Crystal & Symmetry & Case & Method & Remark & Result \\
\hline
bixbyite diindium trioxide & Ia-3 & $\mathrm{N_{O}}$-$\mathrm{Sn_{In}}$, charge +1, spin 1/2, on the In site with 6 O at a mean 2.18 Å, about C1 symmetry, nucleus: O with 1 Sn at 2.11 Å and 3 In at 2.21 to 2.29 Å, 2.82 Å from the atom with the most spin & DD-PBE0 on HSE06 geometries & - & ¹⁷O isotropic hyperfine coupling constant -8.71 MHz; uniaxial hyperfine constant b of the oxygen-17 nucleus (A∥ = a + 2b) -7.58 MHz; ¹⁷O quadrupolar coupling constant C$_Q$ 2.72 MHz; Voronoi spin population of the atom 0.040 electrons \\
cubic Y2O3 & Ia-3 & F on O's site next to Ge on Y's site, charge -1, spin 1/2, on the Y site with 6 O at a mean 2.28 Å, about C1 symmetry, nucleus: O with 1 Ge at 1.89 Å and 3 Y at 2.25 to 2.40 Å, 1.89 Å from the atom with the most spin & HSE06 & - & ¹⁷O isotropic hyperfine coupling constant -2.63 MHz; uniaxial hyperfine constant b of the oxygen-17 nucleus (A∥ = a + 2b) -6.64 MHz; ¹⁷O quadrupolar coupling constant C$_Q$ -2.94 MHz; η$_Q$ 0.11; Voronoi spin population of the atom 0.050 electrons; p-orbital spin population in the atom's PAW sphere 0.025 electrons \\
anatase (titanium(IV) oxide) & - & point defect $\mathrm{Ni_{Ti}}$, charge -2, spin 1, about D2d symmetry, nucleus: O with 2 Ti at 1.86 to 1.87 Å and 1 Ni at 2.09 Å, 2.09 Å from the atom with the most spin, mean of 2 alike & DD-PBE0 on HSE06 geometries & - & ¹⁷O isotropic hyperfine coupling constant -18.3 MHz; uniaxial hyperfine constant b of the oxygen-17 nucleus (A∥ = a + 2b) -4.92 MHz; ¹⁷O quadrupolar coupling constant C$_Q$ 1.51 MHz; Voronoi spin population of the atom 0.050 electrons \\
rutile GeO2 & P42/mnm & Pd on Ge's site, charge -1, spin 1/2, about C2h symmetry, nucleus: O with 2 Ge at 1.84 to 1.87 Å and 1 Pd at 1.97 Å, 1.97 Å from the atom with the most spin, mean of 2 alike & DD-PBE0 on HSE06 geometries & - & ¹⁷O isotropic hyperfine coupling constant -16.3 MHz; uniaxial hyperfine constant b of the oxygen-17 nucleus (A∥ = a + 2b) -2.47 MHz; ¹⁷O quadrupolar coupling constant C$_Q$ 9.04 MHz; Voronoi spin population of the atom 0.009 electrons \\
indium gallium zinc oxide (InGaZnO$_4$) & P2/m & point defect $\mathrm{Rh_{Ga}}$, Ga and Zn ordered in rows, charge -1, spin 1/2, about Cs symmetry, nucleus: O with 2 Ga at 1.87 to 2.15 Å and 2 Zn at 1.99 Å, 3.67 Å from the atom with the most spin & HSE06 & - & ¹⁷O isotropic hyperfine coupling constant -8.35 MHz; uniaxial hyperfine constant b of the oxygen-17 nucleus (A∥ = a + 2b) -1.12 MHz; ¹⁷O quadrupolar coupling constant C$_Q$ -2.57 MHz; η$_Q$ 0.89; Voronoi spin population of the atom 0.008 electrons; PAW-sphere s spin population of the atom 0.001 electrons \\
monoclinic ZrO2 & P21/c & C on O's site next to C on O's site, charge +1, spin 1/2, on the O site with 3 Zr at a mean 2.09 Å and the O site with 3 Zr at a mean 2.09 Å, about C1 symmetry, nucleus: O with 4 Zr at 2.16 to 2.28 Å, 2.97 Å from the atom with the most spin & PBEsol on HSE06 geometries & - & ¹⁷O isotropic hyperfine coupling constant -3.04 MHz; uniaxial hyperfine constant b of the oxygen-17 nucleus (A∥ = a + 2b) -3.42 MHz; ¹⁷O quadrupolar coupling constant C$_Q$ 0.51 MHz; Voronoi spin population of the atom 0.027 electrons \\
hafnium zirconate (HfZrO$_4$) & Pc & $\mathrm{Ga_{Hf}}$-$\mathrm{N_{O}}$, polar orthorhombic phase, Hf and Zr in alternate (001) planes, charge +1, spin 1/2, on the O site with 2 Hf and 1 Zr at a mean 2.11 Å, about C1 symmetry, nucleus: O with 2 Zr at 2.03 to 2.16 Å and 1 Hf at 2.10 Å, 2.61 Å from the atom with the most spin & HSE06 & - & ¹⁷O isotropic hyperfine coupling constant -9.15 MHz; uniaxial hyperfine constant b of the oxygen-17 nucleus (A∥ = a + 2b) -5.16 MHz; ¹⁷O quadrupolar coupling constant C$_Q$ 1.73 MHz; η$_Q$ 0.27; Voronoi spin population of the atom 0.030 electrons; PAW-sphere s spin population of the atom 0.001 electrons \\
α-aluminum(III) oxide & - & point defect $\mathrm{Pt_{i}}$, charge -1, spin 1/2, about C1 symmetry, nucleus: O with 3 Al at 1.77 to 1.95 Å, 2.68 Å from the atom with the most spin & PBEsol on HSE06 geometries & this charge is never the stable one & ¹⁷O isotropic hyperfine coupling constant -31.4 MHz; uniaxial hyperfine constant b of the oxygen-17 nucleus (A∥ = a + 2b) -2.47 MHz; ¹⁷O quadrupolar coupling constant C$_Q$ 1.64 MHz; Voronoi spin population of the atom 0.018 electrons \\
zircon-type hafnium(IV) silicate & - & $\mathrm{B_{Si}}$-$\mathrm{H_{i}}$, charge -1, spin 1/2, about C1 symmetry, nucleus: O with 1 Si at 1.65 Å and 2 Hf at 2.08 to 2.26 Å, 2.79 Å from the atom with the most spin & r²SCAN on HSE06 geometries & this charge is never the stable one; in a test radical the isotropic part was over 25% off the all-electron value & ¹⁷O isotropic hyperfine coupling constant -47.3 MHz; uniaxial hyperfine constant b of the oxygen-17 nucleus (A∥ = a + 2b) -7.27 MHz \\
monoclinic HfO2 & P21/c & Al on Hf's site next to Nb on Hf's site, charge +1, spin 1/2, about C1 symmetry, nucleus: O with 1 Al at 1.84 Å and 2 Hf at 2.04 to 2.14 Å, 2.65 Å from the atom with the most spin & PBEsol on HSE06 geometries & a lower, rearranged state exists & ¹⁷O isotropic hyperfine coupling constant -7.62 MHz; uniaxial hyperfine constant b of the oxygen-17 nucleus (A∥ = a + 2b) -14.4 MHz; ¹⁷O quadrupolar coupling constant C$_Q$ -1.01 MHz; Voronoi spin population of the atom 0.092 electrons \\
hexagonal lanthanum sesquioxide & P-3m1 & $\mathrm{F_{O}}$-$\mathrm{Ge_{La}}$, charge -1, spin 1/2, on the O site with 4 La at a mean 2.39 Å, about C1 symmetry, nucleus: O with 5 La at 2.39 to 2.85 Å, 3.44 Å from the atom with the most spin & PBEsol on HSE06 geometries & this charge is never the stable one & ¹⁷O isotropic hyperfine coupling constant -7.20 MHz; uniaxial hyperfine constant b of the oxygen-17 nucleus (A∥ = a + 2b) -2.27 MHz; ¹⁷O quadrupolar coupling constant C$_Q$ 1.36 MHz; Voronoi spin population of the atom 0.023 electrons \\
zircon-type ZrSiO$_4$ & - & $\mathrm{F_{O}}$-$\mathrm{V_{O}}$, charge 0, spin 1/2, about Cs symmetry, nucleus: O with 1 Si at 1.63 Å and 2 Zr at 2.14 to 2.29 Å, 5.11 Å from the atom with the most spin & DD-PBE0 on HSE06 geometries & this charge is never the stable one & ¹⁷O isotropic hyperfine coupling constant -8.98 MHz; uniaxial hyperfine constant b of the oxygen-17 nucleus (A∥ = a + 2b) -1.04 MHz; ¹⁷O quadrupolar coupling constant C$_Q$ -2.88 MHz; Voronoi spin population of the atom 0.007 electrons \\
antiferrodistortive strontium titanium trioxide & - & point defect $\mathrm{Ru_{Ti}}$, charge +1, spin 3/2, about C1 symmetry, nucleus: O with 1 Ru at 1.91 Å, 1 Ti at 2.07 Å and 2 Sr at 2.66 to 2.74 Å, 1.91 Å from the atom with the most spin & DD-PBE0 on HSE06 geometries & some of the distortion may be the host's own & ¹⁷O isotropic hyperfine coupling constant -3.18 MHz; uniaxial hyperfine constant b of the oxygen-17 nucleus (A∥ = a + 2b) 5.15 MHz; ¹⁷O quadrupolar coupling constant C$_Q$ -4.29 MHz; Voronoi spin population of the atom 0.176 electrons \\
zinc monoxide (ZnO) & - & $\mathrm{Cu_{Zn}}$-$\mathrm{Na_{Zn}}$, charge -1, spin 1/2, about Cs symmetry, nucleus: O with 4 Zn at 1.97 to 1.99 Å, 4.92 Å from the atom with the most spin, mean of 2 alike & HSE06 & - & ¹⁷O isotropic hyperfine coupling constant -1.22 MHz; uniaxial hyperfine constant b of the oxygen-17 nucleus (A∥ = a + 2b) -0.40 MHz; ¹⁷O quadrupolar coupling constant C$_Q$ 0.17 MHz; η$_Q$ 0.42; Voronoi spin population of the atom 0.002 electrons; p-orbital spin population in the atom's PAW sphere 0.002 electrons \\
MgO & Fm-3m & N on O's site next to N on O's site, charge +1, spin 1/2, about D2h symmetry, nucleus: O with 6 Mg at 2.06 to 2.15 Å, 3.35 Å from the atom with the most spin, mean of 8 alike & HSE06 & this charge is never the stable one & ¹⁷O isotropic hyperfine coupling constant -0.68 MHz; uniaxial hyperfine constant b of the oxygen-17 nucleus (A∥ = a + 2b) -0.56 MHz; ¹⁷O quadrupolar coupling constant C$_Q$ -0.69 MHz; η$_Q$ 0.58; Voronoi spin population of the atom 0.002 electrons; p-orbital spin population in the atom's PAW sphere 0.002 electrons \\
β-Ga2O3 & C2/m & C on O's site next to Sn on Ga's site, charge 0, spin 1/2, on the Ga site with 6 O at a mean 2.00 Å and the O site with 3 Ga at a mean 1.87 Å, about Cs symmetry, nucleus: O with 3 Ga at 1.86 to 1.95 Å, 2.99 Å from the atom with the most spin, mean of 2 alike & PBEsol on HSE06 geometries & this charge is never the stable one & ¹⁷O isotropic hyperfine coupling constant -5.77 MHz; uniaxial hyperfine constant b of the oxygen-17 nucleus (A∥ = a + 2b) -2.68 MHz; ¹⁷O quadrupolar coupling constant C$_Q$ 4.90 MHz; Voronoi spin population of the atom 0.015 electrons \\